Simulation summary

## Z-phase TaCrN in P4/nmm
r2SCAN-L results
mean density of states in a window of roughly ±0.2 eV centred on EF: 0.365 states/eV per atom